First-principles data

harmonic transition-state theory on r2SCAN+rVV10//rev-vdW-DF2 predicts that CH3CHCH2* → CH3CHCH* + H* on Mo(110) (remark: the same calculation in rev-vdW-DF2 missed its lab check on barriers) has a lg(k_fwd/s⁻¹) at 200 °C of 9.9, a lg(k_fwd/s⁻¹) at 300 °C of 10.5, a lg(k_fwd/s⁻¹) at 400 °C of 11.0, a log10 of the site-normalized backward rate constant in s⁻¹ at unit coverages, 300 °C of 4.2 and a common logarithm of the reaction probability per molecule striking the surface from the gas at 300 °C of 0.0.

harmonic transition-state theory on r2SCAN+rVV10//rev-vdW-DF2 gives the reaction Ru(Cp)* → Ru(cyclo[CCHCHCHCH])* + H* on Ru/Si-terminated CsCl-type RuSi(110) (remark: the same calculation in rev-vdW-DF2 missed its lab check on barriers) a lg(k_fwd/s⁻¹) at 200 °C of -2.8, a lg(k_fwd/s⁻¹) at 300 °C of -0.2, a lg(k_fwd/s⁻¹) at 400 °C of 1.6 and a log10 of the site-normalized backward rate constant in s⁻¹ at unit coverages, 300 °C of 5.9.

harmonic transition-state theory on r2SCAN+rVV10//rev-vdW-DF2 predicts that the reaction Mo((CH3)3CN)(N(CH3)2)* → Mo(N(CH3)2)* + (CH3)3CN* on Si-terminated tetragonal MoSi2(112) (remark: the same calculation in rev-vdW-DF2 missed its lab check on barriers; an earlier saddle may be higher; the saddle is mainly another motion than the bond's breaking) has a lg(k_fwd/s⁻¹) at 200 °C of -2.8, a lg(k_fwd/s⁻¹) at 300 °C of -0.2, a lg(k_fwd/s⁻¹) at 400 °C of 1.7 and a log10 of the site-normalized backward rate constant in s⁻¹ at unit coverages, 300 °C of 1.4.

harmonic transition-state theory on RPBE//rev-vdW-DF2 gives C2H5* dissociation to CH3* + CH2* on Mo3Si(110)-Si a lg(k_fwd/s⁻¹) at 200 °C of -10.2, a lg(k_fwd/s⁻¹) at 300 °C of -6.3, a lg(k_fwd/s⁻¹) at 400 °C of -3.6 and a log10 of the site-normalized backward rate constant in s⁻¹ at unit coverages, 300 °C of -4.0.

harmonic transition-state theory on RPBE//rev-vdW-DF2 gives the reaction SiF3N(CH3)2* → SiF2N(CH3)2* + F* on Si-terminated C54-TiSi2(111) (remark: the saddle is mainly another motion than the bond's breaking; the reactant is unbound in this method, so this means little) a lg(k_fwd/s⁻¹) at 200 °C of -0.4, a lg(k_fwd/s⁻¹) at 300 °C of 1.6 and a lg(k_fwd/s⁻¹) at 400 °C of 3.0.

harmonic transition-state theory on rev-vdW-DF2 gives dissociation of adsorbed CH2CC into adsorbed CHCC and an adsorbed H atom on Ni-terminated δ-Ni2Si(100) (axes b < a < c) (remark: this method missed its lab check on barriers) a lg(k_fwd/s⁻¹) at 200 °C of 4.6, a lg(k_fwd/s⁻¹) at 300 °C of 6.2, a lg(k_fwd/s⁻¹) at 400 °C of 7.2 and a log10 of the site-normalized backward rate constant in s⁻¹ at unit coverages, 300 °C of 8.3.

harmonic transition-state theory on r2SCAN+rVV10//rev-vdW-DF2 gives the surface reaction cyclo[CH2CH2CH2CHCHCH](ads) → chd(ads) + H(ads) on Rh(211) (chd: 1,3-cyclohexadiene) (remark: the same calculation in rev-vdW-DF2 missed its lab check on barriers; the slab's lower magnetic state isn't used) a lg(k_fwd/s⁻¹) at 200 °C of 11.1, a lg(k_fwd/s⁻¹) at 300 °C of 11.4, a lg(k_fwd/s⁻¹) at 400 °C of 11.6 and a log10 of the site-normalized backward rate constant in s⁻¹ at unit coverages, 300 °C of 6.7.

harmonic transition-state theory on rev-vdW-DF2 gives the elementary step Co(CH2CHCH2)(CO)* + * → Co(CH2CHCH2)* + CO* on Co(0001) (remark: this method missed its lab check on barriers) a lg(k_fwd/s⁻¹) at 200 °C of 11.1, a lg(k_fwd/s⁻¹) at 300 °C of 11.4, a lg(k_fwd/s⁻¹) at 400 °C of 11.5 and a log10 of the site-normalized backward rate constant in s⁻¹ at unit coverages, 300 °C of 12.2.

harmonic transition-state theory on rev-vdW-DF2 predicts that the Langmuir–Hinshelwood step cyclo[C(CHCH)CH(O)CHCHCHCH](a) + O(a) → cyclo[C(CHC)CH(O)CHCHCHCH](a) + OH(a) over Ru(10-11) (remark: this method missed its lab check on barriers) has a log10 k_fwd (s⁻¹ per site, unit coverages) at 200 °C of 0.4, a log10 k_fwd (s⁻¹ per site, unit coverages) at 300 °C of 2.6, a log10 k_fwd (s⁻¹ per site, unit coverages) at 400 °C of 4.1 and a log10 of the site-normalized backward rate constant in s⁻¹ at unit coverages, 300 °C of 3.9.

harmonic transition-state theory on RPBE//rev-vdW-DF2 predicts that the elementary step CH2C(N)NH2* → CH2C(N)NH* + H* at the Ni/Si-terminated (111) surface of NiSi (remark: the surface itself rearranges) has a lg(k_fwd/s⁻¹) at 200 °C of 0.5, a lg(k_fwd/s⁻¹) at 300 °C of 2.5, a lg(k_fwd/s⁻¹) at 400 °C of 4.0 and a log10 of the site-normalized backward rate constant in s⁻¹ at unit coverages, 300 °C of 0.1.

harmonic transition-state theory on r2SCAN+rVV10//rev-vdW-DF2 gives the reaction SiHOCH3* → CH3O* + SiH* on Si-terminated HfSi(210) (axes b < c < a) (remark: the same calculation in rev-vdW-DF2 missed its lab check on barriers) a lg(k_fwd/s⁻¹) at 200 °C of 8.6, a lg(k_fwd/s⁻¹) at 300 °C of 9.5, a lg(k_fwd/s⁻¹) at 400 °C of 10.0 and a log10 of the site-normalized backward rate constant in s⁻¹ at unit coverages, 300 °C of 10.1.

harmonic transition-state theory on RPBE//rev-vdW-DF2 predicts that splitting of chemisorbed C2H6 into adsorbed C2H5 and a hydrogen adatom on Si-terminated CoSi2(111) (remark: the reactant is unbound in this method, so this means little) has a lg(k_fwd/s⁻¹) at 200 °C of -3.2, a lg(k_fwd/s⁻¹) at 300 °C of -0.7 and a lg(k_fwd/s⁻¹) at 400 °C of 1.1.

harmonic transition-state theory on rev-vdW-DF2 gives Al(N(CH3)2)3Br(ad) → Al(N(CH3)2)3(ad) + Br(ad) on Al3Ti(110) (Al-terminated) (remark: this method missed its lab check on barriers) a lg(k_fwd/s⁻¹) at 200 °C of 5.8, a lg(k_fwd/s⁻¹) at 300 °C of 7.2, a lg(k_fwd/s⁻¹) at 400 °C of 8.2 and a log10 of the site-normalized backward rate constant in s⁻¹ at unit coverages, 300 °C of 3.2.

harmonic transition-state theory on optB88-vdW//rev-vdW-DF2 predicts that the Langmuir–Hinshelwood step cyclo[CCH2CH2CCHCH2CH2CH](a) + O(a) → cyclo[CCCH2CH2CCHCH2CH2](a) + OH(a) over Ir(211) (remark: the same calculation in rev-vdW-DF2 missed its lab check on barriers; a much lower path may exist) has a log10 k_fwd (s⁻¹ per site, unit coverages) at 200 °C of -5.9, a log10 k_fwd (s⁻¹ per site, unit coverages) at 300 °C of -2.6, a log10 k_fwd (s⁻¹ per site, unit coverages) at 400 °C of -0.3 and a log10 of the site-normalized backward rate constant in s⁻¹ at unit coverages, 300 °C of -7.5.

harmonic transition-state theory on optB88-vdW//rev-vdW-DF2 gives the Ti(HBr)(NH)Br2* fragmentation step giving Ti(NH)Br2* + HBr* on a TiN(100) slab with an N/Ti mixed termination (remark: the same calculation in rev-vdW-DF2 missed its lab check on barriers; freeing the products takes more than this barrier; a reactant or product has no intact minimum) a lg(k_fwd/s⁻¹) at 200 °C of 11.8, a lg(k_fwd/s⁻¹) at 300 °C of 12.0 and a lg(k_fwd/s⁻¹) at 400 °C of 12.1.

harmonic transition-state theory on optB88-vdW//rev-vdW-DF2 gives the elementary step N(CH3)2* → CH3NCH2* + H* at the Hf/N-terminated (100) surface of HfN (remark: the same calculation in rev-vdW-DF2 missed its lab check on barriers; the program warned about an electronic state; the barrier may be too low, as DFT didn't follow the whole path) a lg(k_fwd/s⁻¹) at 200 °C of 4.5, a lg(k_fwd/s⁻¹) at 300 °C of 5.8, a lg(k_fwd/s⁻¹) at 400 °C of 6.7 and a log10 of the site-normalized backward rate constant in s⁻¹ at unit coverages, 300 °C of 5.6.

harmonic transition-state theory on RPBE//rev-vdW-DF2 predicts that NH2* → NH* + H* on Ni(111) has a lg(k_fwd/s⁻¹) at 200 °C of 5.7, a lg(k_fwd/s⁻¹) at 300 °C of 7.0, a lg(k_fwd/s⁻¹) at 400 °C of 8.0 and a log10 of the site-normalized backward rate constant in s⁻¹ at unit coverages, 300 °C of 4.3.

harmonic transition-state theory on optB88-vdW//rev-vdW-DF2 predicts that the reaction CpH* → (Cp)* + H* on Al-terminated θ-CuAl2(001) (remark: the same calculation in rev-vdW-DF2 missed its lab check on barriers) has a lg(k_fwd/s⁻¹) at 200 °C of 3.9, a lg(k_fwd/s⁻¹) at 300 °C of 5.6, a lg(k_fwd/s⁻¹) at 400 °C of 6.8, a log10 of the site-normalized backward rate constant in s⁻¹ at unit coverages, 300 °C of 6.3 and a common logarithm of the reaction probability per molecule striking the surface from the gas at 300 °C of 0.0.

harmonic transition-state theory on r2SCAN+rVV10//rev-vdW-DF2 gives the reaction between surface-bound Ta(NH)Br2 and one hydrogen adatom to give Ta(NH)Br and HBr, both adsorbed, on the N-terminated (10-11) face of epsilon-phase TaN (remark: the same calculation in rev-vdW-DF2 missed its lab check on barriers; a much lower path may exist; only an estimate, as no saddle converged) a log10 k_fwd (s⁻¹ per site, unit coverages) at 200 °C of -28.4, a log10 k_fwd (s⁻¹ per site, unit coverages) at 300 °C of -20.8, a log10 k_fwd (s⁻¹ per site, unit coverages) at 400 °C of -15.5 and a log10 of the site-normalized backward rate constant in s⁻¹ at unit coverages, 300 °C of 2.6.

harmonic transition-state theory on rev-vdW-DF2 gives CHC* → CH* + C* on the Mo/N-terminated β-Mo2N(001) surface (remark: this method missed its lab check on barriers; the saddle has no imaginary mode on a rigid slab; a much lower path may exist) a lg(k_fwd/s⁻¹) at 200 °C of -4.5, a lg(k_fwd/s⁻¹) at 300 °C of -1.5, a lg(k_fwd/s⁻¹) at 400 °C of 0.6 and a log10 of the site-normalized backward rate constant in s⁻¹ at unit coverages, 300 °C of -11.8.

harmonic transition-state theory on optB88-vdW//rev-vdW-DF2 gives the reaction cyclo[CH2CH2CH2CH2CH2CH2]* → cyclo[CH2CH2CH2CH2CH2CH]* + H* on Al-terminated RuAl(100) (remark: the same calculation in rev-vdW-DF2 missed its lab check on barriers) a lg(k_fwd/s⁻¹) at 200 °C of -2.4, a lg(k_fwd/s⁻¹) at 300 °C of 0.1, a lg(k_fwd/s⁻¹) at 400 °C of 1.9, a log10 of the site-normalized backward rate constant in s⁻¹ at unit coverages, 300 °C of 0.1 and a common logarithm of the reaction probability per molecule striking the surface from the gas at 300 °C of -10.6.

harmonic transition-state theory on r2SCAN+rVV10//rev-vdW-DF2 predicts that CHCHO* → C2H2* + O* on Cu(111) (remark: the same calculation in rev-vdW-DF2 missed its lab check on barriers) has a lg(k_fwd/s⁻¹) at 200 °C of -4.3, a lg(k_fwd/s⁻¹) at 300 °C of -1.3, a lg(k_fwd/s⁻¹) at 400 °C of 0.8 and a log10 of the site-normalized backward rate constant in s⁻¹ at unit coverages, 300 °C of 1.5.

harmonic transition-state theory on r2SCAN+rVV10//rev-vdW-DF2 gives the decomposition of adsorbed Al(N(CH3)2)2Cl to adsorbed Al(N(CH3)2)2 and adsorbed Cl on γ-TiAl(110) with Al termination (remark: the same calculation in rev-vdW-DF2 missed its lab check on barriers; the slab's lower magnetic state isn't used) a lg(k_fwd/s⁻¹) at 200 °C of 7.9, a lg(k_fwd/s⁻¹) at 300 °C of 8.8, a lg(k_fwd/s⁻¹) at 400 °C of 9.4, a log10 of the site-normalized backward rate constant in s⁻¹ at unit coverages, 300 °C of 11.3 and a common logarithm of the reaction probability per molecule striking the surface from the gas at 300 °C of 0.0.

harmonic transition-state theory on RPBE//rev-vdW-DF2 predicts that the reaction Al(CH3)2Cl* + IrCl(CO)3* → Al(CH3)2Cl2* + Ir(CO)3* on the Al/Ir-terminated IrAl(110) surface (remark: only an estimate, as no saddle converged; further bonds break past the saddle) has a log10 k_fwd (s⁻¹ per site, unit coverages) at 200 °C of -3.1, a log10 k_fwd (s⁻¹ per site, unit coverages) at 300 °C of -0.4, a log10 k_fwd (s⁻¹ per site, unit coverages) at 400 °C of 1.5 and a log10 of the site-normalized backward rate constant in s⁻¹ at unit coverages, 300 °C of -1.4.